| Formula | Space group | System | Functional | Remark | Calculated band gap [eV] |
|---|---|---|---|---|---|
| CBrN | Pmmn | P = 2 GPa | HSE06+D3 | - | 6.15 |
| kesterite SnZnCu2S4 | - | under uniaxial strain of +3% in the [001] direction | hybrid DFT (HSE06) | - | 1.41 |
| RhZr2Mg | P4mm | P = 3 GPa | HISS | - | 0.00 |
| Zn3CdMgTe5 | R3m | - | vdW-DF-cx | - | 0.88 |
| orthorhombic SiS2 | - | under uniaxial strain of -1.5% in the [010] direction | DD-PBE0 | - | 4.49 |
| AlGa3AsSb3 | Cm | in the unit cell of Ga3AlPSb3 | DFT (r2SCAN) | - | 0.46 |
| HfCu2Rb2S4 | C222 | uniaxial [001] strain of +3%, laterally clamped | HSEsol | doubtful: the k-points may have missed a band edge, or a crossing of bands | 3.23 |
| Cd2Mg4TeSe5 | P1 | under uniaxial strain of +2% in the [001] direction | hybrid DFT (HSE06) | - | 2.61 |